DFT results

crystal & symmetry & system & theory & remark & work function [eV] \\
\hline
Ba2CaReO6 & I4/m & (100) surface plane, film thickness 5.9 Å & HSE06 & - & 2.48 \\
HfCoGe & Pnma & (001) surface plane, film thickness 14.2 Å & HISS & - & 3.63 \\
Ag3SeF2 & Immm & (010) surface, 7.7 Å film & PBEsol & doubtful & 5.03 \\
Co3AuSn2 & P-3m1 & (10-10) surface plane, film thickness 3.7 Å & HSE06 & - & 4.38 \\
Ni2AgIn2 & P3m1 & (11-20) surface plane, film thickness 8.6 Å & LDA & - & 4.64 \\
Sc3Zn2Ga & P4/mmm & (110) surface plane, film thickness 4.7 Å & vdW-DF3-opt1 & - & 3.93 \\
Al2AsBi & I-42d & (110) surface, 6.4 Å film & LDA & - & 5.01 \\
BaCuZn2 & R-3m & (11-20) surface plane, film thickness 6.4 Å & HSE06 & - & 2.73 \\